DFT results

[CHGNet 0.3.0 (machine-learned potential)] AlCo (P-6m2), (11-20) surface, 5.4 Å film: surface energy γ = 1.67 J/m2
[SevenNet-0 (machine-learned potential)] Ga2Al2SiO8 (#12): E_form = -2.50 eV/atom
[PBEsol] (010) GaBAl2As2Sb2 surface (#8), 8.0 Å film: surface energy γ = 0.63 J/m2
[PBE+D3(BJ)] ordered Hf0.5Ti0.5SSe (#10), As substitutional on Se (As_Se), 25% As: lattice parameter a = 5.762 Å, b lattice parameter = 3.501 Å, cell length c = 6.130 Å, average bond length at the dopant site (3 nearest neighbors) = 2.625 Å, relative variation of the volume per atom = -2.660 %
[PBE] (11-20) ordered PdSe0.5Te0.5 surface (#187), 8.1 Å film: surface energy γ = 0.45 J/m2
[PBEsol] α-MoB2 (P6/mmm), O substituting for B, 1 in 16: near-Fermi-level density of states (DOS, window half-width ≈ 0.4 eV) = 0.446 states/eV per atom
[PBEsol] Ti3AlC2 (#194), Nb substitutional on Ti (Nb_Ti) (3-fold site), 16.7% Nb: near-Fermi-level density of states (DOS, window half-width ≈ 0.4 eV) = 0.340 states/eV per atom
[r2SCAN] In2Al3GaSe4S2, freestanding sheet: calculated VBM–CBM gap = 2.26 eV
[PET-OMAD-S (machine-learned potential)] ordered TaAs0.75P0.25 (#5): shear modulus (VRH average) = 94.89 GPa, Young's modulus E in the Hill approximation = 243.3 GPa, highest Γ-point phonon frequency of the simulation cell = 365.1 cm⁻¹, ΔE_mix vs. I41md TaAs and I41md TaP = 9.367 meV per atom, VRH Poisson's ratio = 0.282, longitudinal acoustic velocity (polycrystalline average) = 5.060 km/s
[r2SCAN] (100) AlCu surface (#12), 7.6 Å film: E_vac − EF = 4.60 eV
[PET-MAD-S 1.6+D3(BJ) (machine-learned potential)] As2S3 (#62): E_form = -0.20 eV/atom; vs expt.: As2S3 (α, orpiment, P21/c): formation enthalpy -85.8 kJ/mol (298.15 K)
[HSE06@PBE] Ge2N2O (#44): calculated lowest direct band-gap energy E_dir = 4.112 eV
[PBEsol] (001) ordered CoGe0.5Si0.5 surface (#4), 9.0 Å film: E_vac − EF = 4.63 eV
[MACE-MPA-0 (machine-learned potential)] mattagamite (CoTe2), (001) surface plane, 3.9 Å film: surface energy γ = 0.43 J/m2
[PBEsol] Ti (Fm-3m): near-Fermi-level density of states (DOS, window half-width ≈ 0.4 eV) = 1.625 states/eV per atom
[SevenNet-0 (machine-learned potential)] pyrite-type PtSb2, neutral Pt antisite on the Sb site (Pt_Sb), 24-atom cell, Sb-rich: formation energy = 2.55 eV
[vdW-DF-C09] (010) HfVSi4 surface (#38), 5.4 Å film (remark: doubtful: it includes the strain energy of another functional's geometry): surface energy γ = 2.27 J/m2
[PBEsol] (100) In3Ga2AlP6 surface (#5), 18.0 Å film: surface energy γ = 0.75 J/m2
[LDA] Ge3Sn2SiN8 (Pm): average volume per atom = 12.8 Å³/atom
[LDA] (110) MnZnS2 surface (#123), 9.8 Å film: avg. NN distance rNN = 2.397 Å, distance between the top and bottom atomic planes of the slab = 7.625 Å, smallest interatomic separation = 2.382 Å
[PBE] (101) PtCuAl4 surface (#123), 6.7 Å film: near-Fermi-level density of states (DOS, window half-width ≈ 0.2 eV) = 0.344 states/eV per atom
[PET-OMAD-S (machine-learned potential)] TaNbSb2 (Imm2): average volume per atom = 20.7 Å³/atom
[SCAN] (001) AlTaO4 surface (#13), 9.8 Å film (remark: doubtful: it includes the strain energy of another functional's geometry): surface energy γ = 1.72 J/m2
[PBEsol] ordered Ga0.5Al0.5P0.5Sb0.5 (#17): lattice parameter a = 5.777 Å, b lattice parameter = 5.811 Å, cell length c = 5.784 Å, density = 4.266 g/cc, avg. NN distance rNN = 2.463 Å, mean interatomic distance between phosphorus and its 4 nearest neighbouring atoms = 2.419 Å